First-principles data

Compound & Method & Remark & Result \\
\hline
GaAs with 10^20.1 mercury dopant atoms per cubic centimetre, synthesized at 900 °C with the anion share set to 0.75 & VASP (PBEsol) & - & decimal logarithm of the hole number density per cubic centimetre 20.10; dopant chemical potential relative to saturation 0.347 eV \\
Cu2O, doped with 10^15 cm⁻³ Ca, grown at 875 °C with anion share 1 and 10^0 bar of hydrogen, annealed at 700 °C & VASP (PBEsol) & hydrogen from H2 or its compound with the anion, whichever gives it the lower chemical potential & decimal logarithm of the hole number density per cubic centimetre 20.62 \\
sodium-doped SnS with a dopant concentration of 10^19.6 cm⁻³, annealed at 350 °C after growth at 500 °C, an anion share of 1 and a hydrogen partial pressure of 10^−4 bar & our DFT code (r2SCAN) & hydrogen from H2 or its compound with the anion, whichever gives it the lower chemical potential & decimal logarithm of the hole number density per cubic centimetre 20.08; log₁₀ of the concentration of compensating charges in cm⁻³ 13.6; log₁₀(solubility/cm⁻³) 20.48; dopant chemical potential relative to saturation -0.252 eV \\
carbon-doped GaAs grown at 550 °C and anion share 0.42 with a dopant concentration of 10^15.5 cm⁻³ & HSE (33% exact exchange) defect energies with PBEsol corrections in mass action & - & decimal logarithm of the hole number density per cubic centimetre 15.50 \\
GaSb with 43% GaAs, doped with 10^19.89 cm⁻³ Be, grown at 700 °C with anion share 0.55 & our DFT code (r2SCAN) & - & decimal logarithm of the hole number density per cubic centimetre 19.89; log₁₀ of the concentration of compensating charges in cm⁻³ 13.34; log₁₀(solubility/cm⁻³) 20.50; dopant chemical potential relative to saturation -0.335 eV \\
P- and O-doped GaSe (N_P = 10^17.25 cm⁻³, N_O = 10^16 cm⁻³, T$_{growth}$ = 710 °C, anion share = 1) & VASP (PBEsol with hybrid band edges) & - & decimal logarithm of the hole number density per cubic centimetre 15.11; acceptor ionization energy E$_A$ 0.273 eV; log₁₀ of the concentration of compensating charges in cm⁻³ 16.43; dopant chemical potential relative to saturation 0.0342 eV \\
WS$_2$ with 10^20.7 tantalum dopant atoms per cubic centimetre, synthesized at 1100 °C with the anion share set to 0.8 & VASP (PBEsol) & - & decimal logarithm of the hole number density per cubic centimetre 20.70; dopant chemical potential relative to saturation -0.230 eV \\
4H-SiC, doped with 10^17.9 cm⁻³ Al, grown at 1200 °C with anion share 1 and 10^−1 bar of hydrogen & VASP (PBEsol) & hydrogen from H2 or its compound with the anion, whichever gives it the lower chemical potential & decimal logarithm of the hole number density per cubic centimetre 17.38; dopant chemical potential relative to saturation -0.821 eV \\